Simulation summary

- Zn<sub>4</sub>SeS<sub>3</sub> [R3m, rhombohedral]: r2SCAN, without spin-orbit coupling, over all directions mean electron mass 0.19 electron masses
- SrCa2O3 [P-3m1]: HSE06 with spin-orbit coupling where it matters, over all directions mean electron mass 0.55 electron masses
- SrGeSe2 [Pmc21]: HSE06 with spin-orbit coupling where it matters, over all directions mean electron mass 0.33 electron masses
- MgB2O4 [Pbcn]: HSE06 with spin-orbit coupling where it matters, over all directions mean electron mass 0.50 electron masses
- MgZn<sub>4</sub>Se<sub>5</sub> [P3m1, trigonal]: HSE06 with spin-orbit coupling where it matters, over all directions mean electron mass 0.15 electron masses
- Be<sub>2</sub>Sn<sub>2</sub>AsP<sub>3</sub> [C2, monoclinic]: HSE06 with spin-orbit coupling where it matters, over all directions mean electron mass 0.35 electron masses
- 3C-gallium monophosphide: HSE06 with spin-orbit coupling where it matters, over all directions mean electron mass 0.35 electron masses [observed: electron mass 0.34 m_e (zincblende)]
- MgHgSe<sub>2</sub> [Pmn2<sub>1</sub>, orthorhombic]: HSE06 with spin-orbit coupling where it matters, over all directions mean electron mass 0.14 electron masses
- GaGeO<sub>3</sub> [P2<sub>1</sub>/c, monoclinic], carriers: electrons: HSE06 with spin-orbit coupling where it matters, over all directions mean electron mass 1.73 electron masses
- CuPt-ordered Ga<sub>2</sub>AsP [R3m, rhombohedral]: HSE06 with spin-orbit coupling where it matters, over all directions mean electron mass 0.24 electron masses
- Be<sub>2</sub>Sn<sub>2</sub>SbP<sub>3</sub> [C2, monoclinic]: HSE06 with spin-orbit coupling where it matters, over all directions mean electron mass 0.41 electron masses
- CaGa<sub>4</sub>O<sub>7</sub> [C2/c, monoclinic]: HSE06 with spin-orbit coupling where it matters, over all directions mean electron mass 0.38 electron masses
- Ba2CaP2 [P21/c]: HSE06 with spin-orbit coupling where it matters, over all directions mean electron mass 1.15 electron masses
- zinc-blende GaN [F-43m]: HSE06 with spin-orbit coupling where it matters, over all directions mean electron mass 0.20 electron masses [observed: electron mass 0.15 m_e (zincblende, band edge)]
- beta-NaFeO2-type cadmium germanium nitride: r2SCAN, without spin-orbit coupling, over all directions mean electron mass 0.16 electron masses
- In<sub>2</sub>SbP [I-42d, tetragonal]: HSE06 with spin-orbit coupling where it matters, over all directions mean electron mass 0.05 electron masses
- Mg<sub>2</sub>Ge<sub>2</sub>AsP<sub>3</sub> [C2, monoclinic]: HSE06 with spin-orbit coupling where it matters, over all directions mean electron mass 0.37 electron masses